Simulation summary

With r2SCAN with spin–orbit coupling, we obtain for Sr3Ni2Rh7 in R-3m an orbital moment per Ni atom (M ∥ a) of 0.048 μ_B.
Calculations on V on Ti's site in Y4Ti3GeO14 in R-3m (in the growth that favours it most) with r2SCAN with HSE06 band edges yield a defect formation enthalpy with the Fermi energy at midgap of 0.25 eV.
With r2SCAN meta-GGA, we obtain for HgZn2O3 in Fdd2 a Vzz(Hg) of 7.43 ×10²¹ V/m², a Hg quadrupolar asymmetry parameter ηQ of 0.74, a magnitude of the Hg quadrupole coupling constant of 69.5 MHz and a highest-frequency Hg NQR line of 37.8 MHz.
Calculations on Nb2Mn3Ru in C2 with r2SCAN meta-GGA yield a Vzz(Nb) of -2.00 ×10²¹ V/m², a Nb quadrupolar asymmetry parameter ηQ of 0.39, a magnitude of the Nb quadrupole coupling constant of 15.5 MHz, a highest-frequency Nb NQR line of 2.55 MHz, a Vzz(Ru) of -1.14 ×10²¹ V/m² and a Ru quadrupolar asymmetry parameter ηQ of 0.16.